Computed values

When tetragonal MgTiGa₂ (P4/mmm, tetragonal) (uniaxial strain ∥ [001]: +1.6%) is calculated with HSE06 hybrid DFT, the calculated band gap is 0.00 eV.

We ran MVS on monoclinic Ca₅B₃O₉F (Cm, monoclinic) (uniaxial strain ∥ [010]: +1.5%) and found that its calculated band gap is 5.22 eV.